Simulation summary

formula; case; method; remark; indium-115 quadrupolar coupling C_Q [MHz]
InGaZnO4 (amorphous, low density, 5.24 g/cm³); "In atom (bonded to 4 O; 3.73 Å from the defect) at an O vacancy holding one H (charge +1; as H on metal; the missing O was bonded to 1 In and 2 Zn; nearest metals In at 1.9 Å, Zn at 2.2 Å, Zn at 2.3 Å, Zn at 3.3 Å and In at 4.1 Å)"; HSE06 on r2SCAN geometries; "such values missed their lab check, which had only other elements; a learned potential made the glass; includes a lasting rearrangement of the glass"; -223